intermetallic BaPt2Cu3 (space group P6/mmm, no. 191)
functional: GGA-PBEsol
compression modulus: 118 GPa

Sr4GaSi3 (strontium gallium silicide) (space group Pmm2, no. 25), germanium substituting for silicon (Ge_Si) (site 1 of 3), 1 out of 12
functional: r²SCAN
energy of substitution: -0.34 eV